Computed values

[SevenNet-0 (machine-learned potential)] tin oxide SnO in Pmn2_1 (remark: doubtful: it includes the strain energy of another functional's geometry): E − E(Cmc21) = -35.00 meV atom⁻¹